[r2SCAN] Y2IrGa3 (Cm): bulk modulus B0 = 97 GPa
[r2SCAN + spin-orbit coupling] Sr2ZnO2IBr (I4mm): magnitude of the valence-band spin splitting = 0.00 meV, conduction-band spin splitting Δc = 0.00 meV
[r2SCAN] MgGa6 (P4/nbm): elastic constant C11 = 69.3 GPa, elastic constant C12 = 46.4 GPa, elastic constant C13 = 52.7 GPa, elastic constant C33 = 115 GPa, elastic constant C44 = -0.2 GPa, elastic constant C66 = 17.5 GPa
[r2SCAN] MnCu6Zn5 (Immm): site-projected magnetic moment of Mn = 3.93 Bohr magnetons
[r2SCAN] Nb5RuPt4 (P4/mmm): bare Drude plasma energy = 5.75 eV, minimum unscreened ħω_p over polarizations = 3.98 eV, lowest plasmon energy = 13.19 eV, plasmonic FOM (−Re ε/Im ε) at 633 nm = 0.19, solar absorptance αs (opaque) = 34 %, VLT (10 nm film) = 15 %
[r2SCAN] Au2MnIn (P2/m): nearest-neighbour Au–Mn distance = 2.77 angstrom, nearest-neighbour Au–In distance = 2.92 angstrom
[r2SCAN+rVV10] C8H20Cl5Hg2N (P-1): atomic volume = 11.1 Å³/atom
[r2SCAN] Co4Pt5 (I4/mmm): resistivity–mean free path product along the worst axis = 11.3 ×10⁻¹⁶ Ω m², transport spin polarization = 58 %
[r2SCAN] ScHfN2 (P4/mmm): number of 3d electrons per scandium atom in filled states = 1.5, centroid of the occupied Sc 3d PDOS (EF = 0) = -4.30 eV, number of 5d electrons per hafnium atom in filled states = 2.3, centroid of the occupied Hf 5d PDOS (EF = 0) = -4.73 eV, number of 2p electrons per nitrogen atom in filled states = 4.2, centroid of the occupied N 2p PDOS (EF = 0) = -5.07 eV
[GW (G0W0@r2SCAN)] SrSi7P10 (P1): computed Eg = 1.50 eV
[r2SCAN] BaSrZn10 (Pmmm): number of 5p electrons per barium atom in filled states = 6.0, centroid of the occupied Ba 5p PDOS (EF = 0) = -13.44 eV, number of 3d electrons per zinc atom in filled states = 10, centroid of the occupied Zn 3d PDOS (EF = 0) = -7.51 eV
[r2SCAN] Pd2Ag2Au7 (Immm): reflectivity at 450 nm = 53 %, reflectivity at 550 nm = 59 %, reflectivity at 633 nm = 61 %, reflectivity at 650 nm = 61 %